Computed values

At the r2SCAN meta-GGA level, Ta5WCr4 (P4/mmm) shows a ΔHf of 0.1 eV/atom. According to RPA@r²SCAN, Al3Rh2 (#139) has a ΔHf of -0.9 eV/atom. According to DFT (PBEsol), SiSn (#156) ((0001) in-plane biaxial strain of -0.75%) has an orientationally averaged effective hole mass (harmonic average) of 0.107 m_e, a strain energy per atom of 1.415 meV/atom and a mean in-plane stress σ∥ (positive = tensile) of -1.119 GPa. According to DFT (PBEsol), RbLiIrCl6 (P-31c) has an electronic density of states near the Fermi level (within about 0.4 eV) of 0.627 states/eV per atom, a spin polarization ratio near the Fermi energy of -32.41 %, a highest spin magnetic moment among all atomic sites of 0.568 μB and an energy relative to the P312 ordering of -0.309 meV/atom. At the r²SCAN+D3(BJ) level, Xe (Im-3m) (+3.6% shear strain between [001] and [110]) shows a me* of 0.41 m_e. At the MACE-MPA-0 (machine-learned potential) level, CGa2Ti6 (#225) shows a ΔHf of -0.5 eV/atom. According to r2SCAN meta-GGA, Nb5Pb (#65) has a unit-cell edge length a of 4.677 Å, a b of 13.82 Å, a unit-cell parameter c of 3.497 Å, a density ρ of 9.870 g/cm³, a mean NN distance of 2.842 Å and a shortest Pb–neighbor distance in the first coordination shell of 2.920 Å. According to HLE17, Al3Fe4 (#139) has an electronic density of states near the Fermi level (within about 0.2 eV) of 0.415 states/eV per atom, a spin polarization ratio near the Fermi energy of -22.31 % and a highest spin magnetic moment among all atomic sites of 2.512 μB. At the r2SCAN meta-GGA level, BiGaO8Ta2 (#8) (in the InGaTa2O8 lattice) (remark: doubtful) shows a me* of 2.73 m_e. According to r2SCAN meta-GGA, Ba5Bi2OTe (P4/mmm) has a calculated bandgap energy of 0.8 eV. At the PET-MAD-S 1.6 (machine-learned potential) level, Rb4BeAsP (Cm) shows a volume of 37 Å3/atom. According to DFT-LDA, AgAl2Te4 (#111) has a volume of 30 Å3/atom. According to PET-MAD-S 1.6 (machine-learned potential), Ga6Zr5 (#65) has a compression modulus of 115 GPa. At the PET-OMat-S (machine-learned potential) level, AuNi3Sn3 (#8) shows a ΔHf of -0.2 eV/atom. At the MACE-MPA-0 (machine-learned potential) level, Co2Fe6MnNi (#99) shows a Hill-averaged shear modulus GH of 80.87 GPa, a Hill Young's modulus EH of 208.8 GPa, a stiffness matrix element C11 of 225.5 GPa, a stiffness matrix element C12 of 149.5 GPa, a stiffness matrix element C13 of 136.6 GPa and a stiffness matrix element C33 of 204.3 GPa. At the DFT-LDA level, MgPb3Se2Te2 (#65) shows a calculated bandgap energy of 0.0 eV.